DFT results

Task: estimate the r²SCAN result for orthorhombic NiZn$_{2}$ in Cmcm.
Answer: real part of the dielectric function at 633 nm -6.4 and ε″(633 nm) 15

Task: estimate the r²SCAN result for trigonal Mg$_{6}$Ag$_{2}$Zn in P$\bar{3}$m1.
Answer: mean Bader basin volume V$_{Bader}$ of Mg 8.4 Å³, mean Bader basin volume V$_{Bader}$ of Ag 45.7 Å³ and mean Bader basin volume V$_{Bader}$ of Zn 30.4 Å³

Q: What does r²SCAN+U give for tetragonal LaNpO$_{2}$Cl$_{2}$ in P4mm?
A: The theoretical minimum direct energy gap is 2.17 eV and the theoretical energy gap including spin-orbit interaction is 1.62 eV.

Task: estimate the r²SCAN result for rhombohedral Cu$_{2}$Al$_{3}$ in R$\bar{3}$m.
Answer: average Cu Bader charge -1.25 e and average Al Bader charge 0.83 e

Q: What does r²SCAN give for orthorhombic Ti$_{4}$NbIr$_{3}$ in Pmmm?
A: The lightness (L*) is 82, the a* (CIELAB colour) is 0.00, the CIE b* is 7 and the colour coordinate C* (CIELAB) is 7.

Q: What does HSE06 give for monoclinic BaSrAs$_{2}$ in Cm?
A: The theoretical minimum direct energy gap is 0.48 eV, the theoretical energy gap including spin-orbit interaction is 0.29 eV and the theoretical spin-orbit-corrected direct band-gap energy is 0.47 eV.

Task: estimate the r²SCAN+rVV10 result for trigonal KAgPuBr$_{6}$ in P$\bar{3}$1c.
Answer: electron eff. mass (ab plane) 16 m0

Q: What does r²SCAN give for cubic HfNiGe in F$\bar{4}$3m?
A: The theoretical minimum direct energy gap is 1.54 eV and the theoretical energy gap including spin-orbit interaction is 0.65 eV.

Task: estimate the r²SCAN+U result for monoclinic SrMo$_{2}$O$_{2}$(P$_{2}$O$_{7}$)$_{2}$ in P2$_{1}$/c.
Answer: net magnetization 0.00 μB/atom

Task: estimate the r²SCAN+rVV10 result for RbLaBeSe3 in Cmcm.
Answer: m$_{h}$* (∥ a) 0.50 m0, b-axis hole mass m$_{h}$,b 4.9 m0 and m$_{h}$* along c 11 m0

Task: estimate the r²SCAN result for tetragonal Ba$_{4}$HfNb$_{9}$O$_{18}$ in P4/mmm.
Answer: unscreened free-carrier plasma energy ħω_p 2.61 eV, minimum unscreened ħω_p over polarizations 0.48 eV, ħω of the lowest plasmon 13.33 eV, α$_{s}$ (opaque sample) 65 %, luminous transmittance T$_{lum}$ for a 10 nm thin film 47 % and bandwidth of hyperbolic dispersion 0.36 eV

Q: What does r²SCAN+U give for Co2GeO3 in P-1?
A: The ΔE$_{f}$ is -1.14 eV per atom.